Within r²SCAN, rhombohedral AlGaIn₂Se₆ (space group R3) (uniaxial strain ∥ [0001]: +1%) is found to have an energy relative to the unstrained structure of 0.714 meV atom⁻¹ and a uniaxial stress σ (positive in tension) of 0.978 GPa.
Within PET-MAD-S 1.6 (machine-learned potential), monoclinic HfMgSi₂O₇ (space group C2) (-1.2% equibiaxial strain in (010)) is found to have an energy relative to the unstrained structure of 2.618 meV atom⁻¹ and an average in-plane normal stress (+ tensile, − compressive) of -3.095 GPa.
tetragonal TiHfPbCaO₆ (space group I4̄) (-1% equibiaxial strain in (110)) was studied in GGA-PBE, where its energy relative to the unstrained structure equals 3.047 meV atom⁻¹ and its average in-plane normal stress (+ tensile, − compressive) equals -3.660 GPa.
Within GGA-PBE, rhombohedral Al₂GaInP₄ (space group R3m) (-1% equibiaxial strain in (0001)) is found to have an energy relative to the unstrained structure of 2.381 meV atom⁻¹ and an average in-plane normal stress (+ tensile, − compressive) of -1.704 GPa.
Within PET-MAD-S 1.6 (machine-learned potential), CuPt-ordered AlInP₂ (space group R3m) (-2.4% equibiaxial strain in (0001)) is found to have an energy relative to the unstrained structure of 13.15 meV atom⁻¹ and an average in-plane normal stress (+ tensile, − compressive) of -3.941 GPa.
Within PET-OMat-S (machine-learned potential), NaFeAs (space group P4/nmm) (+1% uniaxial strain along [001]) is found to have an energy relative to the unstrained structure of 0.172 meV atom⁻¹ and a uniaxial stress σ (positive in tension) of 0.303 GPa.
hexagonal CdS (+0.75% equibiaxial strain in (0001)) was studied in PET-OMat-S (machine-learned potential), where its energy relative to the unstrained structure equals 0.801 meV atom⁻¹ and its average in-plane normal stress (+ tensile, − compressive) equals 0.647 GPa.
rhombohedral Mg₄CdS₄Te (space group R3m) (under biaxial strain of +2% in the (0001) plane, other dimensions fixed) was studied in PET-OMAD-S+D3(BJ) (machine-learned potential), where its energy relative to the unstrained structure equals 7.010 meV atom⁻¹ and its average in-plane normal stress (+ tensile, − compressive) equals 2.242 GPa.
tetragonal Os₂ZrMgC₄ (space group P4mm) (-1% equibiaxial strain in (110)) was studied in CHGNet 0.3.0 (machine-learned potential), where its energy relative to the unstrained structure equals 2.200 meV atom⁻¹ and its average in-plane normal stress (+ tensile, − compressive) equals -2.982 GPa.
hexagonal Sn (space group P6₃/mmc) (+0.8% equibiaxial strain in (112̄0)) was studied in PET-MAD-S 1.6 (machine-learned potential), where its energy relative to the unstrained structure equals 1.086 meV atom⁻¹ and its average in-plane normal stress (+ tensile, − compressive) equals 0.590 GPa.
Within SevenNet-0+D3(BJ) (machine-learned potential), tetragonal CdKSb (space group P4/nmm) (uniaxial strain ∥ [110]: +1.5%, transverse dimensions constant) is found to have an energy relative to the unstrained structure of 0.658 meV atom⁻¹ and a uniaxial stress σ (positive in tension) of 0.438 GPa.
Within SevenNet-0 (machine-learned potential), orthorhombic Cu₃Mn (space group Cmmm) (uniaxial strain ∥ [010]: +1.5%) (remark: not the ground state) is found to have an energy relative to the unstrained structure of 0.194 meV atom⁻¹ and a uniaxial stress σ (positive in tension) of 0.382 GPa.
hexagonal WS₂ (space group P6₃/mmc) (+1.2% equibiaxial strain in (0001)) was studied in MACE-MPA-0+D3(BJ) (machine-learned potential), where its energy relative to the unstrained structure equals 4.888 meV atom⁻¹ and its average in-plane normal stress (+ tensile, − compressive) equals 3.537 GPa.
Within GGA-PBE, rhombohedral BiRh₂Zr₂Sb (space group R3m) (uniaxial strain ∥ [0001]: +1%) is found to have an energy relative to the unstrained structure of 0.940 meV atom⁻¹ and a uniaxial stress σ (positive in tension) of 1.450 GPa.
Within GGA-PBE, rhombohedral CdMgSe₂ (space group R3m) (+0.5% equibiaxial strain in (101̄0)) is found to have an energy relative to the unstrained structure of 0.294 meV atom⁻¹ and an average in-plane normal stress (+ tensile, − compressive) of 0.332 GPa.
orthorhombic Co₄YSrC₄ (space group F222) (-1% equibiaxial strain in (001)) was studied in PET-OMat-S (machine-learned potential), where its energy relative to the unstrained structure equals 1.738 meV atom⁻¹ and its average in-plane normal stress (+ tensile, − compressive) equals -2.396 GPa.
cubic CaB₆ (space group Pm3̄m) (uniaxial strain ∥ [001]: -2.25%, transverse dimensions constant) was studied in LDA, where its energy relative to the unstrained structure equals 7.351 meV atom⁻¹ and its uniaxial stress σ (positive in tension) equals -10.88 GPa.
ZrTaWC3 (space group P-3m1) (-2.4% uniaxial strain along [1-100], other dimensions held) was studied in PET-MAD-S 1.6 (machine-learned potential), where its energy relative to the unstrained structure equals 10.09 meV atom⁻¹ and its uniaxial stress σ (positive in tension) equals -12.05 GPa.
Within SevenNet-l3i5+D3(BJ) (machine-learned potential), rhombohedral MoWS₄ (space group R3m) (uniaxial strain ∥ [112̄0]: +1%) is found to have an energy relative to the unstrained structure of 0.790 meV atom⁻¹ and a uniaxial stress σ (positive in tension) of 1.524 GPa.
Within GGA-PBE, trigonal Zn₂SSe (space group P3m1) (+1% equibiaxial strain in (0001)) is found to have an energy relative to the unstrained structure of 1.434 meV atom⁻¹ and an average in-plane normal stress (+ tensile, − compressive) of 1.284 GPa.
Within PET-OMat-S (machine-learned potential), rhombohedral CoMo (space group R3̄m) (+1.5% equibiaxial strain in (0001)) is found to have an energy relative to the unstrained structure of 7.305 meV atom⁻¹ and an average in-plane normal stress (+ tensile, − compressive) of 5.693 GPa.
B2 LuAu (space group Pm-3m) (+2% biaxial strain in the (001) plane) was studied in SevenNet-0 (machine-learned potential), where its energy relative to the unstrained structure equals 4.036 meV atom⁻¹ and its average in-plane normal stress (+ tensile, − compressive) equals 1.527 GPa.
monoclinic CoGe (space group C2/m) (-2.4% biaxial strain in the (001) plane, other dimensions held) was studied in GGA-PBEsol (remark: doubtful), where its energy relative to the unstrained structure equals 20.34 meV atom⁻¹.
Within LDA, orthorhombic HgCuSBr (space group Pmma) (+3% equibiaxial strain in (100)) (remark: doubtful: it relaxed to a cell whose proportions differ from the given one's by over 8%) is found to have an energy relative to the unstrained structure of 6.336 meV atom⁻¹ and an average in-plane normal stress (+ tensile, − compressive) of 1.460 GPa.
orthorhombic InAgSTe (space group I2₁2₁2₁) (uniaxial strain ∥ [010]: -1.5%) was studied in GGA-PBEsol, where its energy relative to the unstrained structure equals 0.487 meV atom⁻¹ and its uniaxial stress σ (positive in tension) equals -0.360 GPa.
Within PBE+D3, zinc-blende BP (uniaxial strain ∥ [110]: -1%) (remark: doubtful) is found to have an energy relative to the unstrained structure of 1.418 meV atom⁻¹ and a uniaxial stress σ (positive in tension) of -3.958 GPa.
Within SCAN, MgZrTiO5 (space group Amm2) (+1.5% shear strain between [100] and [010]) is found to have an energy relative to the unstrained structure of 0.720 meV atom⁻¹ and a shear stress τ of 1.231 GPa.
Within MACE-MPA-0 (machine-learned potential), trigonal VTiZrN₃ (space group P3m1) (-1% equibiaxial strain in (112̄0)) is found to have an energy relative to the unstrained structure of 2.720 meV atom⁻¹ and an average in-plane normal stress (+ tensile, − compressive) of -4.399 GPa.
Within MACE-MPA-0 (machine-learned potential), Cr2HfCN2 (space group I4/mmm) (+6.75% shear strain between [110] and [001]) (remark: not the ground state) is found to have an energy relative to the unstrained structure of 6.692 meV atom⁻¹ and a shear stress τ of 4.223 GPa.
beta-Ga₂O₃ (space group C2/m) (uniaxial strain ∥ [010]: -1%) was studied in PET-OMat-S+D3(BJ) (machine-learned potential), where its energy relative to the unstrained structure equals 0.896 meV atom⁻¹ and its uniaxial stress σ (positive in tension) equals -2.692 GPa.
Within PBE+D4, rock-salt LiCl (space group Fm-3m) (+2% biaxial strain in the (001) plane) is found to have an energy relative to the unstrained structure of 2.558 meV atom⁻¹ and an average in-plane normal stress (+ tensile, − compressive) of 1.181 GPa.
Within LDA, rhombohedral Ga₂In₂P₃As (space group R3m) (uniaxial strain ∥ [0001]: +2%) is found to have an energy relative to the unstrained structure of 3.676 meV atom⁻¹ and a uniaxial stress σ (positive in tension) of 2.563 GPa.